| Formula | Symmetry | System | Method | Remark | Result |
|---|---|---|---|---|---|
| Mo(110) (clean surface) | - | surface Mo atom (bonded to 10 Mo, and to O of the adsorbate; level with the adsorbate-free surface's top heavy atom; one of 2 alike) beside reacted MeOH (split into CH3O (on Mo) and H (on Mo)), coverage 0.89 per nm² | r2SCAN+rVV10 | other products may be lower | shortest bond length Mo-Mo 2.63 Å; longest bond length Mo-Mo 3.15 Å; bond length Mo-O (to the adsorbate) 2.11 Å |
| amorphous TiO2 with 4.1 OH per nm² | - | reaction [C2H3O2]* + TiCl4 → Cl* + [C2H3O2]TiCl3* at a full inhibitor layer of acetic acid (bound by AcOH + OH* → C2H3O2* + H2O; 4.1 per nm²), less one molecule per cell,, 1.46 nm² cell, gas at 10 Pa | transition-state theory on HSE06-D3(BJ)//r2SCAN+rVV10 | not checked against measurements; one patch of a glass that a learned potential made; the product can fall back, so it assumes a further step that takes 1 s; with estimated vibrations | log10 of the net rate per site in s⁻¹, ignoring competing reactions (150 °C) -4.0; log10 of the net rate per site in s⁻¹, ignoring competing reactions (250 °C) -5.7; log10 of the net rate per site in s⁻¹, ignoring competing reactions (350 °C) -7.0 |
| Ru(0001), with a full layer of H in fcc hollows | - | C atom (in C9H24NO3Si, which has no bond to the surface; bonded to 2 H and 2 C) of reacted (3-aminopropyl)triethoxysilane (turned into C9H24NO3Si (with H from the slab, with no bond to the surface)), coverage 0.63 per nm² | RPBE ΔSCF on r2SCAN+rVV10 geometries | its lab check passed, but had no case like this; other products may be lower; the hole is probably overscreened in this small cell | core-level C 1s binding energy (from the Fermi level, calibrated to one measured line) 286.20 eV |
| Cu | Fm-3m | under a constant hydrostatic tension of 2 GPa, in shear on (111) along [11-2], other stresses relaxed, stress and strain counted from the hydrostatic state | r2SCAN | - | distance between the Cu-Cu neighbours that the load stretches most (at 12.2% shear strain) 2.671 Å; distance between the Cu-Cu neighbours that the load stretches most (at 13.1% shear strain) 2.681 Å; distance between the Cu-Cu neighbours that the load stretches most (at 14% shear strain) 2.690 Å; distance between the Cu-Cu neighbours that the load stretches most (at 15.8% shear strain) 2.710 Å; distance between the Cu-Cu neighbours that the load stretches most (at 17.5% shear strain) 2.730 Å |
| amorphous In-Ga-Zn-O (In:Ga:Zn = 1:1:4) | - | Ga atom (bonded to 4 O; 3.10 Å from the defect) at interstitial H (charge +1; as a hydroxyl; nearest metals Zn at 2.5 Å, Zn at 2.5 Å, In at 2.6 Å, Zn at 2.7 Å and In at 2.7 Å) | r2SCAN | such values missed their lab check; a learned potential made the glass; includes a lasting rearrangement of the glass | quadrupole coupling C_Q of ⁷¹Ga 9.6 MHz; field-gradient asymmetry η 0.62 |
| initially bare RuAl(110), after adsorbing 4.0 F per nm² | - | 1.00 nm² cell | rev-vdW-DF2//r2SCAN+rVV10 | a rebuilt layer, which a real surface needn't reach; r2SCAN+rVV10 missed its lab check on level shifts; r2SCAN+rVV10's magnetism here may be an artefact | work function 5.30 eV; change in work function from the unmodified surface 0.37 eV |
| gas-phase dissociative ionization e⁻ + GeH(OMe) → Ge(OMe) + H⁺ + 2 e⁻ | - | - | ωB97M-V//ωB97X-D3(BJ) | not checked against measurements | thermochemical threshold energy at 0 K 16.36 eV |
| aqueous Ge-Si scission with HF as the etching species (GeH<sub>3</sub>-SiH<sub>3</sub> cluster for SiGe) | - | 3 further explicit waters, etchant at 1 mol/L, direct path with no adduct | ωB97M-V/SMD//B3LYP-D4 | this method missed its lab check; ωB97M-V's barriers for Ge and SiGe are far above those from measured etch rates | Gibbs energy barrier at 25 °C (largest rise from the reactants or any minimum reached first) 169.6 kJ/mol; log10 of the Eyring rate per bond in s⁻¹ (25 °C, 1 mol/L of etchant) -16.9; log10 of the second-order Eyring rate constant per bond in L mol⁻¹ s⁻¹ (25 °C, dilute limit) -16.9 |
| low-density a-InGaZnO<sub>4</sub> (ρ = 5.53 g/cm³) | - | H atom (neighbours In at 1.68 Å (which has 3 O); nearest O at 2.36 and 2.58 Å) at an O vacancy holding one H (charge 0; as H on metal; the missing O was bonded to 2 In and 1 Zn; nearest metals In at 1.9 Å, In at 2.3 Å, Zn at 2.4 Å, In at 3.2 Å and Zn at 3.3 Å) | r2SCAN | a learned potential made the glass; this form is never the stable one in HSE06 | net s spin on the atom (in its PAW sphere) 0.019 electrons |
| gas-phase reaction SiMeF3 → SiF3 + Me | - | - | ωB97M(2)//PBE0-D3(BJ) | - | bond dissociation enthalpy at 298 K 431.2 kJ/mol |
| amorphous In-Ga-Zn-O (In:Ga:Zn = 3:1:2) | - | O atom (bonded to 4 In; 3.70 Å from the defect) at interstitial H (charge +1; as a hydroxyl; nearest metals Ga at 2.7 Å, In at 2.8 Å, In at 2.8 Å, In at 2.8 Å and Zn at 2.9 Å) | LAK on r2SCAN geometries | such values missed their lab check; a learned potential made the glass; includes a lasting rearrangement of the glass | quadrupole coupling C_Q of ¹⁷O -3.11 MHz |
| bare W(110) slab | - | reaction HfCp2Cl2 → Hf(C5H5)2Cl* + Cl* (HfCp2Cl2 = dichlorobis(cyclopentadienyl)hafnium) at a full inhibitor layer of aniline (bound by aniline → C6H6N* + ½ H2; 2.0 per nm²), less one molecule per cell,, 1.48 nm² cell, gas at 10 Pa | transition-state theory on rev-vdW-DF2//r2SCAN+rVV10 | not checked against measurements; with estimated vibrations | Arrhenius activation energy of the reaction from the adsorbed state (250 °C) 0.28 eV; log10 of the rate constant of the reaction from the adsorbed state in s⁻¹ (250 °C) 10.4; log10 of the reverse rate constant in s⁻¹ (250 °C) 7.7; log10 of the forward rate per site in s⁻¹, ignoring the reverse reaction (250 °C) 4.1 |